First-principles data

With MACE-MPA-0 (machine-learned potential), we obtain for LiAsP₃O₁₀H (No. 5) a mean atomic volume of 17.0 Å³/atom.
With rigid-ion Morse (force field), we obtain for GeSiO₄ (No. 51) a mean atomic volume of 18.9 Å³/atom.